Calculated properties

## W2RhC (P63/mmc)
MACE-MPA-0 (machine-learned potential) results
ΔH_f: -0.06 eV per atom